compound, system, theory, remark, solute contribution to the specific grain boundary resistance [fΩ m²], area-specific resistance [fΩ m²], mean reflection coefficient for electrons [%], G/A (Landauer) [×10¹⁵ S/m²]
Mo at the Σ3 (112)[1-10] symmetric tilt grain boundary in fcc Ir, "substituting for Ir, 1.38 solute atoms per nm²", PBEsol + spin-orbit coupling + Landauer transport, the same calculation in r2SCAN missed its lab check on pure metals' clean boundaries; the solute hardly binds there; the solute's site lies off the boundary plane; may not be converged, 0.056, 0.658, 55.6, 0.8447